gas-phase ligand exchange Ir(Me-amd)(CO)2 + AlH3 → IrH(CO)2 + AlH2(Me-amd), Me-amd: N,N'-dimethylacetamidinate; ωB97X-D3(BJ); TS entropy at 298 K and 1 bar relative to separated reactants (singlet pathway, step 1 of 2) -185.0 J/(mol K); ΔZPE‡ relative to separated reactants (singlet path, step 1 of 2) 12.8 kJ mol⁻¹
pristine (0001) facet of β-phase Si₃N₄, surface Si atom (bonded to 3 N, and to F of the adsorbate; 0.2 Å below the adsorbate-free surface's top heavy atom; one of 2 alike) beside reacted F2 (split into 2 × F (on Si)), areal coverage of 0.67 per square nanometer; r2SCAN+rVV10 (remark: the surface is metastable, as it has a lower form; other products may be lower); smallest bonded Si–N distance 1.68 angstrom; maximum Si–N bond length 1.77 angstrom; r(Si_surf–F_ads) 1.57 angstrom
GaN (gallium mononitride), Re incorporated on the Ga sublattice (Re(Ga)), orientation-averaged, defect charge +2, spin moment 2 μB, concentration 1·10²⁰ cm⁻³, neglecting scattering by free electrons and holes; HSE06 (partly with r2SCAN force constants) + T-matrix and Boltzmann transport (remark: the same calculation in r2SCAN missed its lab check on dopants that give free carriers; the defect's scattering is probably a little low; leaves out scattering by the defect's spin or reorientation; from a small supercell, whose images affect the defect strongly); lattice thermal conductivity at 300 K with defect scattering from force-constant changes only 155 W/mK
TiN (titanium(III) nitride) [Fm-3m, no. 225], cleavage through a sheet of Cr on Ti sites in the (100) plane, areal density of Cr 2.79 per nm² (1 every 4 planar primitive cells), neutral cell, cut across a 2.12 Å interlayer gap, mixed Ti/N termination on each face; PBEsol on rescaled r2SCAN geometries (remark: not checked against measurements); segregation energy per Cr atom from the bulk to the relaxed fracture surface (negative for an embrittler) 0.05 eV; relative change in relaxed work of separation with respect to the pure crystal 0.8 %; energy per unit cross-sectional area to cleave into two relaxed surfaces 3.00 J m⁻²
Ta(110) + 3.3 F nm⁻² (terrace), etch step *TaF + *F → TaF2(g) (the Ta is an adatom, and takes F from the terrace), 1.23 nm² supercell; r2SCAN+rVV10 (remark: the open-shell product is less sure); ZPE correction to ΔEr to the separated products -0.04 eV
hydroxylated monoclinic HfO2(-111), with 2.3 terminal OH and 2.3 bridging OH per nm², surface Hf atom (bonded to 6 O, and to O of the adsorbate; 1.6 Å below the adsorbate-free surface's top heavy atom; one of 3 alike) beside intact adsorbed Co(CO)3(NO), coverage 0.76 per nm²; HSE06 ΔSCF on r2SCAN+rVV10 geometries (remark: its lab check passed, but had no case like this; a bond of the surface opens; less sure for a transition metal in a compound); EB(Hf 4f7/2) − EB(substrate Hf 4f7/2) 0.22 eV
ZnO:Mo (P63mc, [Mo] = 2.6×10²¹ cm⁻³, 6.25% of Zn sites), q = 0 dopants in a periodic supercell, undoped-host r2SCAN lattice parameters, site symmetry Cs, scalar-relativistic; LAK on r2SCAN geometries (remark: not checked against measurements; another form is close in energy, and other methods may prefer it); VBM energy of the doped crystal relative to the pristine VBM, after alignment at the host cores -0.036 eV; spectral weight retained by the valence band edge 67 %; projection of the VBM state onto Mo 0.4 %; valence band edge spin splitting (minority minus majority) 0.013 eV; CBM energy of the doped crystal relative to the pristine CBM, after alignment at the host cores -0.052 eV; fraction of spectral weight preserved at the conduction band edge 75 %
amorphous oxide with a metal composition of In:Ga:Zn = 1:3:6, O atom (bonded to 1 In, 1 Ga and 2 Zn; 3.74 Å from the defect) at interstitial H (charge -1; as a hydroxyl; nearest metals Zn at 2.6 Å, Zn at 2.7 Å, Zn at 2.9 Å, Ga at 3.0 Å and In at 3.2 Å); r2SCAN (remark: such values missed their lab check; a learned potential made the glass; it may ionize in a larger cell; metals trap two of the electrons, and in HSE06 such forms are almost never as stable as charge +1); nuclear quadrupole coupling constant C_Q of ¹⁷O 2.40 MHz; quadrupolar asymmetry parameter ηQ 0.79